First-principles data

Within HSE06@PBE, Zn4SSe2Te (I-4, No. 82) (+0.75% [100] uniaxial strain) is found to have a calculated electronic band gap of 2.05 eV. Within DFT (PBEsol), B2 NdCd is found to have a calculated electronic band gap of 0.00 eV. Within DFT (PBE), Ca2TiSnO6 (Amm2, No. 38) is found to have a calculated electronic band gap of 2.62 eV. K2TaVO6 (Fm-3m, No. 225) was studied in GW (G0W0@PBEsol), where its calculated electronic band gap equals 1.50 eV. In2BiBr (Imm2, No. 44) was studied in r2SCAN+D3(BJ)-ATM+SOC, where its calculated electronic band gap equals 0.00 eV. Within DFT (PBE), rock-salt GaN (-4.5% biaxial strain parallel to (001)) is found to have a calculated electronic band gap of 0.27 eV. Experimentally, unstrained GaN (2H, P63mc) has a band gap of 3.44 eV (direct). Within DFT (PBEsol), Cd4Hg4S7Se (Pm, No. 6) (+1% biaxial strain parallel to (001)) (remark: doubtful: the gap is so narrow that the bands may be crossed or inverted) is found to have a calculated electronic band gap of 0.03 eV. Within B3LYP, CuCNO (R3m, No. 160) is found to have a calculated electronic band gap of 3.59 eV.